compound & space group & method & remark & Pb$_{2}$SnSSe$_{2}$–Pb$_{2}$SnSTe$_{2}$ mixing energy (I4/mmm endmembers as reference) [meV atom⁻¹] \\
\hline
Pb2SnSTeSe & Cmcm & DFT (PBEsol) & doubtful: the cell and its end members may not have kept one structure & 14.69 \\